r2SCAN on HSE06 geometries run on monoclinic gallia, C substitutional on O neighboring a Mg substitutional on Ga, charge +2, spin 1/2, on the O site with 3 Ga at a mean 1.91 Å and the Ga site with 6 O at a mean 2.00 Å, about C1 symmetry, nucleus: Mg with 5 O at 1.95 to 2.11 Å, part of the defect, 3.64 Å from the atom with the most spin finished: e²qQ/h for ²⁵Mg = 12.9 MHz, site spin magnetisation (Voronoi-cell integration) = 0.006 electrons
r2SCAN on HSE06 geometries run on MgO in Fm-3m, vanadium (V, which isn't a vacancy) on Mg's site, charge +1, spin 1, about D4h symmetry, nucleus: Mg with 6 O at 2.08 to 2.13 Å, 3.0 Å from the atom with the most spin, mean of 8 alike finished: e²qQ/h for ²⁵Mg = 0.84 MHz, site spin magnetisation (Voronoi-cell integration) = 0.002 electrons
r2SCAN on HSE06 geometries run on monoclinic hafnium dioxide, Mg substitutional on Hf neighboring a Nb substitutional on Hf, charge 0, spin 1/2, about C1 symmetry, nucleus: Mg with 6 O at 2.10 to 2.23 Å, part of the defect, 2.17 Å from the atom with the most spin (remark: this charge is never the stable one) finished: e²qQ/h for ²⁵Mg = -4.90 MHz, site spin magnetisation (Voronoi-cell integration) = -0.004 electrons
DD-PBE0 on HSE06 geometries run on 2H-aluminum nitride, Mg substitutional on Al neighboring a Zr substitutional on Al, charge -1, spin 1/2, about Cs symmetry, nucleus: Mg with 4 N at 2.00 to 2.07 Å, part of the defect, 2.94 Å from the atom with the most spin finished: e²qQ/h for ²⁵Mg = 7.47 MHz, site spin magnetisation (Voronoi-cell integration) = 0.020 electrons